Task: estimate the hybrid DFT (HSE06) result for interstitial H in Cd2ZnS3 [Imm2].
Answer: ε(+1/−1) − Ev 2.18 eV and Ec − ε(+1/−1) 0.19 eV

Task: estimate the r2SCAN+rVV10 with HSE06 band edges result for a F substitutional on Te in rhombohedral TlLuTe2 [R-3m, rhombohedral].
Answer: ε(+1/0) − Ev 0.53 eV and Ec − ε(+1/0) 0.43 eV